Calculated properties

C5Ge3PbSi4Sn3 [Pm] by MACE-MPA-0 (machine-learned potential) => bulk modulus B_0 89 GPa
ordered Sn0.5Ge0.5 [Fmmm], under +3% of biaxial strain in the (001) plane by PBE => unit-cell parameter a 5.647 Å, b-axis lattice constant 6.284 Å, cell length c 11.22 Å
(010) Al3CoTaTi surface [Amm2], 3.7 Å film by PBEsol => DOS near E_F (about ±0.2 eV) 1.033 states/eV per atom
CdO2Pd [Pmna] by MACE-MPA-0 (machine-learned potential) => G_H 30.44 GPa, polycrystalline Young's modulus (Hill) 84.32 GPa, Poisson's ratio (Voigt–Reuss–Hill average) 0.385, polycrystalline longitudinal elastic wave velocity v_l 4.770 km/s, polycrystalline transverse sound velocity 2.062 km/s, Debye temperature derived from elastic moduli 284.1 K